Relaxed structures from a DFT study of interstitial H near the interface of nitrided SiO2 on Si0.75Ge0.25(110) strained to Si

They can include metastable forms and reference structures, such as a clean host or a free molecule. Learned potentials proposed many of the starting structures, and made any amorphous part.

A periodic cell (Ge24H5N8O68Si131, net moment 1 μB), relaxed in r2SCAN:
236
Lattice="10.8886 0 0 0 11.5491 0 -0.7137 -0.4219 31.6983" pbc="T T T"
Si 1.339 7.773 0.508
Si 2.513 5.641 0.673
Si 7.755 1.774 0.862
Si 7.949 5.513 0.917
Si 6.675 7.491 0.896
Si 2.803 9.542 0.875
Si 6.539 11.345 0.919
Si 7.949 9.453 1.01
Si 1.228 11.347 0.982
Si 2.327 1.885 1.073
Si 6.504 3.696 1.139
Si 1.058 3.857 1.092
Ge 10.782 7.606 2.604
Si 9.304 1.781 2.713
Si 3.769 5.722 2.736
Si 9.303 5.697 2.821
Si 3.773 1.745 2.93
Si 10.582 3.757 2.941
Ge 5.295 7.536 2.857
Si 3.946 9.5 2.888
Si 9.332 9.511 2.887
Si 5.214 11.429 2.868
Si 10.704 11.415 2.882
Ge 5.089 3.743 2.992
Si 7.936 1.807 4.676
Si 2.484 5.675 4.716
Si 1.119 7.569 4.714
Si 1.13 3.757 4.795
Si 6.609 3.752 4.829
Si 7.97 5.682 4.779
Si 6.589 7.554 4.85
Ge 2.505 9.495 4.795
Ge 7.956 9.503 4.837
Si 1.08 11.408 4.848
Si 6.574 11.459 4.782
Ge 2.454 1.785 4.882
Ge 9.268 1.789 6.684
Si 3.871 5.658 6.657
Si 9.309 5.695 6.71
Si 10.669 7.599 6.683
Ge 3.896 1.814 6.83
Si 5.269 3.764 6.755
Ge 10.686 3.76 6.759
Si 5.22 7.582 6.754
Si 3.884 9.508 6.76
Si 9.3 9.495 6.803
Si 5.265 11.41 6.753
Si 10.645 11.396 6.763
Ge 2.51 5.664 8.64
Si 1.126 7.609 8.632
Si 7.93 1.8 8.678
Si 1.142 3.714 8.722
Si 6.583 3.719 8.686
Ge 7.942 5.673 8.669
Si 6.553 7.609 8.704
Si 2.524 9.488 8.683
Si 7.947 9.503 8.728
Ge 1.135 11.43 8.712
Si 6.597 11.421 8.697
Si 2.506 1.826 8.768
Si 9.289 1.798 10.614
Si -0.202 3.689 10.638
Ge 5.216 3.739 10.643
Si 3.866 5.694 10.605
Si -0.185 7.635 10.606
Si 5.219 7.595 10.642
Si 3.831 9.475 10.641
Si -0.237 -0.117 10.672
Ge 5.208 -0.128 10.666
Si 3.822 1.81 10.701
Ge 9.352 5.669 10.654
Si 9.306 9.513 10.654
Si 7.921 1.798 12.536
Ge 2.468 5.676 12.54
Si 1.158 -0.124 12.576
Si 6.566 -0.092 12.647
Si 1.133 3.691 12.566
Si 6.573 3.702 12.597
Ge 7.922 5.668 12.635
Si 1.107 7.638 12.572
Si 6.531 7.599 12.591
Si 2.518 9.516 12.591
Ge 7.944 9.514 12.636
Si 2.514 1.786 12.656
Si -0.261 3.737 14.442
Ge -0.183 -0.15 14.548
Ge 9.265 1.795 14.5
Si 5.212 3.677 14.503
Ge 3.902 5.667 14.517
Si -0.243 7.61 14.507
Si 5.246 7.65 14.547
Si 3.891 9.565 14.521
Si 5.283 -0.113 14.64
Si 3.855 1.766 14.621
Si 9.328 5.671 14.565
Si 9.294 9.503 14.618
Si 1.064 3.681 16.329
Si 6.535 3.694 16.408
Ge 1.24 7.674 16.372
Si 6.667 7.668 16.428
Si 2.416 1.808 16.514
Ge 7.923 1.784 16.535
Si 2.391 5.599 16.494
Ge 7.909 5.645 16.507
Si 2.583 9.613 16.458
Si 1.091 -0.13 16.567
Si 8.074 9.522 16.64
Si 6.576 -0.198 16.67
H 1.759 5.605 17.944
Si 3.964 5.652 18.196
Si 5.236 7.588 18.232
Si 5.22 3.713 18.314
Si -0.176 3.752 18.297
Si 9.444 5.7 18.312
Si -0.012 7.518 18.366
Si -0.258 -0.071 18.547
Si 3.733 1.794 18.453
Si 9.319 1.861 18.462
Si 3.798 9.391 18.467
Si 5.069 -0.095 18.557
Si 9.472 9.384 18.62
O 0.951 3.937 19.511
O 6.333 4.01 19.534
H 8.447 1.911 19.669
O 3.265 5.863 19.673
O 5.963 7.464 19.703
O 2.747 8.91 19.66
O 0.725 0.23 19.835
O 9.062 5.942 19.926
N 0.661 7.094 19.977
O 8.608 9.051 19.993
O 5.63 0.42 20.078
N 3.159 1.429 20.119
Si 1.858 8.072 20.755
Si 1.664 1.051 20.857
Si 10.29 6.343 20.952
Si 4.619 1.299 21.052
Si 1.053 3.908 21.138
Si 6.009 4.045 21.132
O 4.961 2.852 21.349
Si 3.462 5.688 21.269
Si 5.925 7.143 21.284
O 0.897 2.339 21.512
Si 8.549 8.467 21.513
N 5.206 5.553 21.57
O 1.113 9.242 21.607
O 2.517 4.424 21.653
N -0.218 4.882 21.803
O 7.432 7.327 21.762
O 7.35 3.568 21.924
N 2.824 7.167 21.923
O 9.848 7.577 21.919
O 2.021 0.114 22.11
O 5.143 8.308 22.106
O 8.312 9.764 22.423
O 4.677 0.652 22.524
O 8.251 0.909 22.554
Si 1.712 10.225 22.735
Si 7.817 2.431 23.011
Si 3.807 8.133 23.007
O 3.078 9.547 23.285
Si 10.019 4.509 23.371
Si 8.049 11.033 23.363
O 9.19 3.103 23.581
Si 5.515 0.764 23.906
O 6.484 2.113 23.948
O 8.993 5.664 23.852
O 0.654 10.435 23.903
O 6.537 11.05 23.958
O 0.491 4.482 24.265
O 4.233 7.566 24.467
O 9.053 10.874 24.611
O 6.757 6.854 24.725
O 4.415 0.683 25.102
Si -0.333 10.635 25.134
Si 8.172 6.174 25.156
Si 5.342 6.981 25.499
Si 0.935 5.198 25.636
O 0.804 6.834 25.598
O 4.839 5.519 25.917
O 9.06 7.324 25.864
O 0.06 0.419 25.969
O 2.401 4.649 26.053
H 7.897 5.055 26.065
O -0.187 9.32 26.076
Si -0.354 7.732 26.354
Si 4.134 -0.071 26.51
O 4.95 10.105 26.501
O -0.233 4.771 26.678
Si 3.838 4.687 26.838
O 5.56 7.737 26.929
O 2.604 11.078 26.919
O 4.64 3.288 27.048
Si -0.433 0.815 27.457
O 8.969 0.173 27.602
Si 5.619 9.185 27.638
O 4.736 0.807 27.718
O -0.444 2.396 27.701
O 7.139 9.697 27.847
O -0.259 7.448 27.946
Si -0.182 3.946 28.05
Si 4.84 2.292 28.313
O 3.588 5.326 28.312
Si 1.893 10.745 28.354
O 0.611 0.157 28.517
O 1.491 9.2 28.608
Si 8.204 10.67 28.562
O 1.274 4.176 28.69
O 9.613 4.553 29.076
O 4.808 9.23 29.071
O 6.194 2.287 29.198
Si 0.703 7.883 29.165
O 9.343 9.73 29.218
O 3.624 2.691 29.284
Si 2.327 5.224 29.336
O 1.778 6.727 29.46
O 2.961 11.063 29.546
O 7.443 -0.007 29.691
O 8.6 2.395 29.974
Si 7.261 1.528 30.185
Si 3.999 10.019 30.254
Si 9.132 3.843 30.444
H 2.688 0.974 30.729
N -0.105 8.03 30.694
Si 9.669 9.344 30.749
Si 3.419 3.095 30.836
N 2.644 4.646 30.921
O 8.079 4.803 31.208
O 4.974 10.903 31.188
O 3.123 9.075 31.251
N 2.603 1.731 31.401
O -0.508 3.506 31.389
H 5.06 7.108 31.406
O 8.278 8.934 31.438
O 4.869 3.335 31.488
O -0.578 10.664 31.454

A periodic cell (Ge24H5N8O68Si131, charge +1), relaxed in r2SCAN:
236
Lattice="10.8886 0 0 0 11.5491 0 -0.7137 -0.4219 31.6983" pbc="T T T"
Si 1.347 7.773 0.515
Si 2.52 5.642 0.675
Si 7.763 1.774 0.861
Si 7.961 5.513 0.924
Si 6.688 7.491 0.898
Si 2.811 9.541 0.879
Si 6.547 11.345 0.922
Si 7.957 9.454 1.016
Si 1.241 11.349 0.982
Si 2.343 1.885 1.075
Si 6.515 3.698 1.14
Si 1.071 3.855 1.094
Ge 10.794 7.606 2.61
Si 9.317 1.78 2.711
Si 3.782 5.721 2.736
Si 9.319 5.695 2.825
Si 3.788 1.744 2.933
Si 10.596 3.755 2.945
Ge 5.309 7.535 2.858
Si 3.961 9.498 2.89
Si 9.346 9.512 2.89
Si 5.228 11.429 2.874
Si 10.718 11.416 2.882
Ge 5.102 3.742 2.994
Si 7.953 1.806 4.676
Si 2.499 5.674 4.716
Si 1.137 7.568 4.717
Si 1.147 3.756 4.797
Si 6.628 3.751 4.827
Si 7.987 5.681 4.782
Si 6.608 7.552 4.848
Ge 2.522 9.494 4.796
Ge 7.973 9.501 4.84
Si 1.098 11.407 4.846
Si 6.592 11.457 4.785
Ge 2.47 1.783 4.884
Ge 9.289 1.787 6.683
Si 3.892 5.656 6.653
Si 9.331 5.694 6.71
Si 10.689 7.598 6.688
Ge 3.917 1.812 6.828
Si 5.29 3.762 6.752
Ge 10.706 3.758 6.763
Si 5.24 7.58 6.752
Si 3.905 9.507 6.759
Si 9.321 9.493 6.804
Si 5.285 11.409 6.756
Si 10.665 11.395 6.761
Ge 2.531 5.662 8.634
Si 1.151 7.609 8.637
Si 7.953 1.797 8.678
Si 1.167 3.711 8.725
Si 6.608 3.716 8.681
Ge 7.964 5.671 8.667
Si 6.577 7.608 8.698
Si 2.549 9.488 8.683
Si 7.97 9.501 8.729
Ge 1.161 11.428 8.706
Si 6.622 11.42 8.699
Si 2.53 1.823 8.767
Si 9.317 1.794 10.613
Si -0.178 3.686 10.643
Ge 5.242 3.735 10.634
Si 3.895 5.692 10.59
Ge 9.38 5.667 10.649
Si -0.158 7.633 10.614
Si 5.246 7.595 10.634
Si 3.859 9.475 10.64
Si -0.21 -0.12 10.664
Ge 5.239 -0.129 10.673
Si 3.848 1.806 10.7
Si 9.334 9.512 10.653
Si 7.959 1.795 12.541
Ge 2.498 5.673 12.52
Si 1.181 -0.129 12.569
Si 1.16 3.691 12.573
Si 6.61 3.694 12.58
Ge 7.951 5.665 12.628
Si 1.138 7.635 12.583
Si 6.566 7.601 12.578
Si 2.545 9.516 12.589
Ge 7.978 9.51 12.637
Si 6.598 -0.095 12.658
Si 2.536 1.782 12.652
Ge -0.164 -0.158 14.538
Ge 9.308 1.8 14.508
Si 5.251 3.663 14.48
Si -0.224 3.751 14.465
Ge 3.952 5.655 14.473
Si -0.204 7.598 14.531
Si 5.272 7.646 14.522
Si 3.915 9.561 14.521
Si 3.88 1.763 14.613
Si 9.351 5.675 14.564
Si 9.32 9.488 14.627
Si 5.311 -0.114 14.65
Si 1.153 3.734 16.338
Si 6.564 3.683 16.392
Si 2.534 5.617 16.364
Ge 1.281 7.624 16.412
Si 6.653 7.655 16.427
Si 1.112 -0.134 16.548
Si 2.443 1.805 16.512
Ge 7.97 1.79 16.548
Ge 7.916 5.643 16.495
Si 2.595 9.597 16.455
Si 8.074 9.506 16.64
Si 6.607 -0.195 16.686
Si -0.18 3.805 18.229
Si 3.967 5.628 18.171
Si 5.22 7.582 18.241
Si 5.254 3.705 18.296
Si 9.42 5.734 18.322
Si 3.765 1.782 18.442
Si -0.01 7.526 18.377
Si -0.228 -0.087 18.526
Si 9.383 1.872 18.485
Si 3.797 9.396 18.462
Si 5.097 -0.104 18.568
Si 9.464 9.389 18.612
H 1.797 4.797 19.353
O 6.368 3.999 19.516
O 1.06 4.116 19.546
O 3.098 5.641 19.629
O 2.723 8.901 19.636
H 8.547 1.989 19.711
O 5.988 7.483 19.69
O 0.765 0.172 19.813
O 9.051 5.93 19.942
N 0.652 7.078 19.991
O 8.624 9.043 19.995
O 5.639 0.419 20.093
N 3.167 1.435 20.111
Si 1.839 8.089 20.747
Si 1.676 1.025 20.823
Si 10.267 6.351 20.971
Si 4.625 1.303 21.054
Si 6.017 4.043 21.106
O 4.953 2.866 21.323
Si 1.039 3.919 21.267
Si 3.448 5.671 21.257
Si 5.928 7.156 21.266
O 0.845 2.336 21.39
N 5.185 5.56 21.494
Si 8.541 8.476 21.521
O 1.1 9.255 21.6
O 2.505 4.424 21.742
N -0.257 4.875 21.826
O 7.431 7.322 21.759
O 7.338 3.581 21.932
N 2.839 7.169 21.868
O 9.84 7.584 21.935
O 1.993 0.14 22.12
O 5.144 8.316 22.086
O 8.287 9.777 22.413
O 4.661 0.672 22.529
O 8.233 0.921 22.556
Si 1.7 10.237 22.736
Si 7.792 2.436 23.024
Si 3.811 8.139 22.987
O 3.075 9.551 23.245
Si 9.977 4.516 23.417
Si 8.036 11.042 23.368
O 9.163 3.107 23.603
Si 5.495 0.77 23.919
O 8.961 5.677 23.871
O 0.652 10.43 23.908
O 6.459 2.123 23.951
O 6.523 11.059 23.958
O 0.474 4.486 24.266
O 4.218 7.564 24.441
O 9.051 10.875 24.6
O 6.738 6.871 24.724
O 4.392 0.683 25.104
Si -0.339 10.637 25.143
Si 8.144 6.195 25.183
Si 5.319 6.988 25.498
Si 0.925 5.198 25.65
O 0.785 6.832 25.595
O 4.816 5.524 25.898
O 9.045 7.337 25.877
O 0.056 0.423 25.967
O 2.393 4.645 26.045
H 7.865 5.075 26.088
O -0.194 9.32 26.077
Si -0.364 7.735 26.366
Si 4.127 -0.068 26.521
O 4.959 10.117 26.5
O -0.247 4.765 26.679
Si 3.83 4.687 26.836
O 5.533 7.744 26.923
O 2.6 11.07 26.924
O 4.642 3.294 27.043
Si -0.435 0.813 27.462
O 8.969 0.162 27.595
Si 5.616 9.191 27.64
O 4.73 0.817 27.719
O -0.448 2.394 27.7
O 7.143 9.685 27.846
O -0.261 7.445 27.953
Si -0.184 3.942 28.057
Si 4.844 2.301 28.314
O 3.583 5.333 28.303
Si 1.891 10.743 28.363
O 0.61 0.157 28.518
O 1.486 9.198 28.609
Si 8.204 10.663 28.564
O 1.277 4.177 28.68
O 9.618 4.552 29.084
O 4.807 9.235 29.07
O 6.201 2.292 29.193
Si 0.702 7.882 29.174
O 9.346 9.729 29.221
O 3.631 2.705 29.284
Si 2.328 5.224 29.337
O 1.777 6.725 29.46
O 2.961 11.062 29.552
O 7.439 -0.007 29.683
O 8.606 2.392 29.974
Si 7.265 1.528 30.183
Si 4.002 10.02 30.26
Si 9.139 3.838 30.453
H 2.706 0.978 30.731
N -0.102 8.031 30.702
Si 3.431 3.101 30.84
Si 9.676 9.348 30.754
N 2.647 4.648 30.92
O 8.09 4.8 31.216
O 4.979 10.901 31.193
O 3.128 9.071 31.253
N 2.622 1.733 31.405
O -0.499 3.497 31.392
H 5.073 7.106 31.409
O 8.285 8.942 31.443
O 4.88 3.347 31.488
O -0.565 10.667 31.454

A periodic cell (Ge24H5N8O68Si131, charge +1), relaxed in r2SCAN:
236
Lattice="10.8886 0 0 0 11.5491 0 -0.7137 -0.4219 31.6983" pbc="T T T"
Si 1.353 7.779 0.519
Si 2.526 5.647 0.679
Si 7.769 1.782 0.867
Si 7.962 5.521 0.921
Si 6.689 7.499 0.897
Si 2.816 9.549 0.883
Si 6.553 11.354 0.926
Si 7.96 9.461 1.014
Si 1.243 11.355 0.988
Si 2.343 1.891 1.078
Si 6.519 3.705 1.143
Si 1.073 3.862 1.098
Ge 10.794 7.613 2.61
Si 9.319 1.788 2.716
Si 3.783 5.729 2.74
Si 9.317 5.704 2.825
Si 3.788 1.752 2.935
Si 10.595 3.764 2.946
Ge 5.309 7.543 2.858
Si 3.962 9.507 2.893
Si 9.345 9.519 2.89
Si 5.228 11.437 2.874
Si 10.717 11.422 2.885
Ge 5.103 3.75 2.995
Si 7.95 1.815 4.678
Si 2.496 5.683 4.719
Si 1.133 7.577 4.718
Si 1.144 3.764 4.799
Si 6.625 3.759 4.829
Si 7.984 5.689 4.781
Ge 2.519 9.502 4.798
Ge 7.97 9.51 4.839
Si 1.095 11.415 4.849
Si 6.59 11.466 4.786
Ge 2.467 1.792 4.884
Si 6.604 7.56 4.85
Ge 9.284 1.796 6.685
Si 3.886 5.665 6.657
Si 9.325 5.702 6.71
Si 10.683 7.607 6.687
Ge 3.91 1.821 6.83
Si 5.283 3.771 6.753
Ge 10.7 3.767 6.763
Si 5.233 7.589 6.753
Si 3.899 9.516 6.761
Si 9.315 9.502 6.804
Si 5.279 11.418 6.756
Si 10.658 11.404 6.763
Ge 2.523 5.671 8.637
Si 1.142 7.618 8.635
Ge 1.151 -0.111 8.709
Si 7.944 1.807 8.678
Si 1.158 3.721 8.726
Si 6.599 3.725 8.682
Ge 7.955 5.681 8.665
Si 6.568 7.617 8.7
Si 2.539 9.497 8.684
Si 7.961 9.511 8.726
Si 6.613 11.429 8.698
Si 2.521 1.833 8.768
Si 9.304 1.806 10.614
Si -0.188 3.696 10.643
Ge 5.231 3.746 10.636
Si 3.884 5.702 10.596
Ge 9.368 5.676 10.646
Si -0.171 7.642 10.608
Si 5.234 7.605 10.636
Si 3.847 9.485 10.641
Si -0.223 -0.108 10.665
Ge 5.226 -0.119 10.67
Si 3.838 1.817 10.7
Si 9.322 9.522 10.651
Si 7.942 1.807 12.54
Ge 2.487 5.682 12.526
Si 1.168 -0.115 12.569
Si 1.147 3.701 12.574
Si 6.593 3.706 12.586
Ge 7.936 5.675 12.623
Si 1.127 7.643 12.573
Si 6.551 7.61 12.582
Si 2.529 9.527 12.588
Ge 7.963 9.521 12.632
Si 6.584 -0.084 12.654
Si 2.525 1.794 12.652
Ge -0.173 -0.137 14.54
Ge 9.286 1.815 14.506
Si 5.227 3.68 14.484
Si -0.232 3.756 14.466
Ge 3.924 5.67 14.494
Si -0.223 7.608 14.512
Si 5.254 7.657 14.528
Si 3.898 9.571 14.519
Si 5.292 -0.104 14.643
Si 3.863 1.774 14.616
Si 9.339 5.678 14.555
Si 9.316 9.507 14.613
Si 1.113 3.736 16.356
Si 6.527 3.698 16.402
Si 2.502 5.608 16.389
Ge 1.281 7.642 16.381
Si 6.654 7.675 16.421
Si 2.432 1.825 16.518
Ge 7.939 1.805 16.54
Ge 7.892 5.652 16.475
Si 2.589 9.617 16.463
Si 1.103 -0.117 16.553
Si 8.067 9.527 16.617
Si 6.59 -0.179 16.673
Si 3.934 5.654 18.197
Si 5.231 7.579 18.232
Si 5.222 3.727 18.32
Si -0.158 3.795 18.293
Si 9.405 5.703 18.286
Si -0.108 7.572 18.272
Si -0.241 -0.046 18.529
Si 3.751 1.797 18.452
Si 9.342 1.894 18.467
Si 3.823 9.405 18.454
Si 5.095 -0.085 18.563
Si 9.427 9.45 18.611
O 6.352 4.017 19.528
O 0.936 4.085 19.536
H 1.314 6.257 19.61
H 8.499 1.957 19.693
O 3.169 5.858 19.671
O 5.966 7.47 19.702
O 2.762 8.912 19.657
O 0.745 0.202 19.822
O 9.04 5.928 19.914
N 0.713 7.021 19.957
O 8.557 9.093 19.97
O 5.641 0.422 20.091
N 3.166 1.43 20.119
Si 1.671 1.04 20.839
Si 1.919 8.117 20.788
Si 10.217 6.294 20.98
Si 4.624 1.301 21.056
Si 6.02 4.042 21.123
Si 1.042 3.913 21.158
O 4.962 2.859 21.338
Si 3.466 5.681 21.273
Si 5.93 7.15 21.28
O 0.876 2.338 21.45
N 5.202 5.556 21.54
Si 8.53 8.505 21.488
O 1.095 9.244 21.59
O 2.503 4.435 21.678
N -0.24 4.875 21.83
O 7.444 7.337 21.753
O 9.869 7.626 21.816
O 7.352 3.578 21.933
N 2.841 7.171 21.925
O 1.996 0.119 22.112
O 5.15 8.309 22.111
O 8.326 9.784 22.418
O 4.662 0.664 22.53
O 8.26 0.925 22.57
Si 1.691 10.233 22.74
Si 7.808 2.44 23.031
Si 3.824 8.144 23.027
O 3.064 9.548 23.259
Si 10.008 4.516 23.419
Si 8.05 11.047 23.374
O 9.171 3.122 23.618
O 8.998 5.701 23.848
Si 5.504 0.767 23.914
O 6.47 2.118 23.949
O 0.625 10.415 23.895
O 6.53 11.054 23.943
O 0.496 4.492 24.276
O 4.239 7.586 24.482
O 9.044 10.873 24.623
O 6.758 6.87 24.727
O 4.407 0.676 25.105
Si 8.171 6.195 25.168
Si -0.34 10.636 25.15
Si 5.349 6.991 25.519
O 0.805 6.842 25.601
Si 0.946 5.207 25.656
O 4.842 5.528 25.913
O 9.062 7.334 25.878
O 0.067 0.425 25.964
O 2.413 4.657 26.052
H 7.901 5.057 26.054
O -0.185 9.324 26.086
Si -0.349 7.737 26.373
Si 4.141 -0.072 26.523
O 4.97 10.112 26.507
O -0.229 4.777 26.685
Si 3.848 4.693 26.846
O 5.571 7.744 26.942
O 2.612 11.068 26.922
O 4.653 3.295 27.049
Si -0.421 0.821 27.46
O 8.983 0.172 27.597
O 4.74 0.817 27.72
O -0.433 2.403 27.695
Si 5.635 9.195 27.652
O 7.158 9.698 27.852
O -0.252 7.448 27.959
Si -0.171 3.949 28.06
Si 4.852 2.3 28.319
O 3.598 5.337 28.314
Si 1.903 10.746 28.363
O 0.624 0.163 28.514
O 1.496 9.202 28.612
Si 8.221 10.675 28.569
O 1.29 4.181 28.685
O 9.628 4.559 29.083
O 4.822 9.24 29.079
O 6.208 2.291 29.198
Si 0.712 7.887 29.179
O 9.362 9.738 29.223
O 3.637 2.704 29.287
Si 2.339 5.229 29.343
O 1.787 6.729 29.465
O 2.972 11.067 29.55
O 7.457 0 29.691
O 8.614 2.402 29.975
Si 7.275 1.536 30.19
Si 4.011 10.027 30.265
Si 9.145 3.848 30.453
H 2.703 0.98 30.733
N -0.094 8.036 30.705
Si 3.434 3.102 30.842
Si 9.683 9.353 30.757
N 2.655 4.652 30.926
O 8.093 4.81 31.214
O 4.985 10.913 31.196
O 3.135 9.081 31.257
N 2.619 1.737 31.405
O -0.494 3.51 31.395
H 5.073 7.115 31.408
O 8.289 8.948 31.441
O 4.885 3.343 31.49
O -0.561 10.673 31.459

A periodic cell (Ge24H5N8O68Si131, charge +1), relaxed in r2SCAN:
236
Lattice="10.8886 0 0 0 11.5491 0 -0.7137 -0.4219 31.6983" pbc="T T T"
Si 1.349 7.775 0.512
Si 2.523 5.644 0.675
Si 7.765 1.777 0.866
Si 7.957 5.517 0.919
Si 6.683 7.494 0.896
Si 2.811 9.545 0.878
Si 6.549 11.348 0.922
Si 7.956 9.455 1.013
Si 1.237 11.35 0.981
Si 2.336 1.888 1.071
Si 6.514 3.699 1.143
Si 1.068 3.861 1.091
Ge 10.792 7.608 2.607
Si 9.314 1.783 2.713
Si 3.779 5.725 2.738
Si 9.314 5.699 2.822
Si 3.782 1.747 2.929
Si 10.591 3.759 2.941
Ge 5.304 7.538 2.857
Si 3.956 9.502 2.89
Si 9.342 9.513 2.889
Si 5.223 11.432 2.871
Si 10.713 11.417 2.882
Ge 5.096 3.745 2.994
Si 7.945 1.809 4.675
Si 2.492 5.677 4.716
Si 1.129 7.57 4.716
Si 1.141 3.758 4.793
Si 6.62 3.753 4.827
Si 7.979 5.683 4.778
Si 6.601 7.555 4.848
Ge 2.514 9.496 4.795
Ge 7.966 9.504 4.837
Si 1.091 11.409 4.846
Si 6.585 11.46 4.782
Ge 2.463 1.786 4.88
Ge 9.278 1.789 6.68
Si 3.883 5.659 6.654
Si 9.32 5.695 6.707
Si 5.23 7.583 6.75
Si 10.678 7.599 6.686
Ge 3.907 1.814 6.826
Si 5.28 3.764 6.753
Ge 10.695 3.76 6.755
Si 3.894 9.509 6.758
Si 9.311 9.496 6.803
Si 5.275 11.41 6.753
Si 10.654 11.397 6.76
Ge 2.517 5.664 8.633
Si 1.136 7.609 8.636
Si 7.94 1.799 8.673
Si 1.153 3.713 8.716
Si 6.596 3.718 8.683
Ge 7.952 5.673 8.664
Si 6.564 7.61 8.697
Si 2.533 9.488 8.679
Si 7.958 9.502 8.727
Ge 1.147 11.431 8.705
Si 6.608 11.42 8.695
Si 2.518 1.825 8.764
Si 9.301 1.794 10.607
Si -0.193 3.688 10.631
Ge 5.228 3.737 10.638
Si 3.882 5.693 10.589
Ge 9.364 5.668 10.648
Si -0.172 7.632 10.615
Si 5.228 7.599 10.632
Si 3.837 9.474 10.637
Si -0.224 -0.118 10.663
Ge 5.217 -0.132 10.664
Si 3.833 1.809 10.698
Si 9.32 9.513 10.652
Si 7.927 1.786 12.522
Ge 2.478 5.672 12.518
Si 1.165 -0.123 12.569
Si 6.57 -0.101 12.647
Si 1.136 3.687 12.563
Si 6.596 3.695 12.586
Ge 7.932 5.672 12.626
Si 1.121 7.637 12.588
Si 6.548 7.606 12.574
Si 2.526 9.519 12.589
Ge 7.965 9.514 12.636
Si 2.522 1.785 12.651
Si -0.294 3.726 14.417
Ge -0.171 -0.148 14.542
Ge 9.252 1.776 14.492
Si 5.246 3.645 14.497
Ge 3.98 5.651 14.461
Si -0.226 7.599 14.534
Si 5.266 7.666 14.529
Si 3.894 9.567 14.521
Si 5.294 -0.114 14.646
Si 3.858 1.76 14.617
Si 9.322 5.674 14.566
Si 9.31 9.5 14.625
Si 2.321 5.611 16.125
Si 1.019 3.678 16.309
Si 6.551 3.692 16.416
Ge 1.246 7.679 16.444
Si 6.681 7.676 16.41
Si 2.427 1.829 16.516
Ge 7.941 1.783 16.547
Ge 7.914 5.648 16.517
Si 2.594 9.627 16.467
Si 1.094 -0.115 16.564
Si 8.085 9.53 16.643
Si 6.584 -0.195 16.679
H 2.92 4.999 17.468
Si 5.231 7.665 18.195
Si -0.165 3.79 18.311
Si 4.073 5.658 18.325
Si 9.427 5.712 18.337
Si 5.275 3.676 18.353
Si -0.018 7.514 18.413
Si 3.734 1.8 18.47
Si 9.349 1.876 18.469
Si 3.774 9.432 18.494
Si -0.242 -0.065 18.55
Si 5.083 -0.08 18.57
Si 9.477 9.399 18.621
O 0.981 4.003 19.499
O 6.381 4.003 19.561
H 8.486 1.947 19.681
O 3.235 5.892 19.69
O 5.935 7.408 19.66
O 2.737 8.908 19.673
O 0.753 0.21 19.829
O 9.05 5.947 19.948
N 0.653 7.097 20.01
O 8.615 9.053 19.988
O 5.64 0.435 20.085
N 3.167 1.432 20.128
Si 1.846 8.084 20.785
Si 1.667 1.052 20.858
Si 10.276 6.346 20.983
Si 4.627 1.304 21.069
Si 1.048 3.924 21.134
Si 6.02 4.048 21.16
O 4.96 2.862 21.345
Si 3.447 5.697 21.303
Si 5.912 7.147 21.262
O 0.879 2.348 21.463
Si 8.542 8.48 21.517
N 5.195 5.558 21.558
O 1.109 9.261 21.624
O 2.514 4.424 21.659
O 7.418 7.339 21.727
N -0.225 4.879 21.811
N 2.816 7.176 21.945
O 9.833 7.586 21.937
O 7.349 3.58 21.963
O 2.015 0.135 22.124
O 5.125 8.324 22.056
O 8.293 9.778 22.414
O 4.688 0.661 22.536
O 8.249 0.915 22.569
Si 1.716 10.244 22.754
Si 7.821 2.432 23.044
Si 3.819 8.155 23.008
O 3.094 9.57 23.274
Si 10.026 4.506 23.393
Si 8.049 11.037 23.378
O 9.202 3.099 23.601
Si 5.516 0.766 23.93
O 8.999 5.662 23.858
O 0.67 10.443 23.926
O 6.485 2.115 23.971
O 6.538 11.052 23.973
O 0.508 4.489 24.265
O 4.268 7.59 24.454
O 9.062 10.863 24.61
O 6.772 6.855 24.725
O 4.407 0.683 25.11
Si 8.183 6.175 25.17
Si -0.327 10.637 25.155
Si 5.358 6.99 25.504
Si 0.948 5.2 25.645
O 0.816 6.836 25.602
O 4.835 5.533 25.907
O 9.073 7.323 25.872
O 0.059 0.425 25.98
O 2.412 4.647 26.056
H 7.903 5.054 26.075
O -0.18 9.319 26.088
Si -0.342 7.731 26.366
Si 4.133 -0.066 26.524
O 4.949 10.11 26.509
O -0.228 4.771 26.676
Si 3.849 4.695 26.842
O 5.575 7.745 26.93
O 2.602 11.084 26.928
O 4.66 3.301 27.051
Si -0.428 0.823 27.472
O 8.973 0.18 27.61
Si 5.626 9.193 27.645
O 4.741 0.817 27.722
O -0.435 2.404 27.71
O 7.145 9.707 27.848
O -0.244 7.441 27.955
Si -0.175 3.954 28.055
Si 4.852 2.302 28.317
O 3.598 5.338 28.312
Si 1.895 10.751 28.366
O 0.614 0.163 28.53
O 1.492 9.206 28.616
Si 8.21 10.674 28.57
O 1.281 4.193 28.69
O 9.618 4.561 29.077
O 4.817 9.232 29.077
O 6.205 2.292 29.202
Si 0.714 7.886 29.175
O 9.349 9.73 29.221
O 3.635 2.704 29.284
Si 2.339 5.234 29.341
O 1.796 6.737 29.474
O 2.969 11.066 29.553
O 7.451 -0.005 29.701
O 8.611 2.398 29.98
Si 7.272 1.533 30.189
Si 4.008 10.022 30.26
Si 9.14 3.849 30.446
H 2.703 0.977 30.73
N -0.098 8.031 30.702
Si 3.43 3.1 30.838
Si 9.676 9.345 30.753
N 2.655 4.651 30.924
O 8.085 4.807 31.212
O 4.982 10.906 31.194
O 3.133 9.077 31.257
N 2.615 1.735 31.402
O -0.499 3.517 31.39
H 5.066 7.11 31.409
O 8.286 8.936 31.443
O 4.879 3.338 31.492
O -0.57 10.665 31.457
